Calculated properties

Formula & Space group & Functional & Debye temperature derived from elastic moduli [K] \\
\hline
NbHfC2 & #59 & PBEsol & 640.7 \\
VCrC & P3m1 & HSE06 & 773.9 \\
BaSnHgO2Cl2 & Cm & PBEsol & 186.5 \\
Bi6Cd4O13 & #38 & PBEsol & 207.2 \\
Li2CdSiSe4 & I-42m & PBEsol & 218.5 \\
NiIrSrBaO6 & #216 & MACE-MPA-0 (machine-learned potential) & 410.5 \\
Ba3O2Se & P-3m1 & PBEsol & 250.0 \\
InCaGeH & #156 & HISS & 319.7 \\